Crystal & System & Functional & Remark & Hole conductivity effective mass (directional harmonic mean) [m_e] \\
\hline
monoclinic benzene (C6H6) & at 3 GPa & non-SCC DFTB+LJ (tight binding) & doubtful & 7.044 \\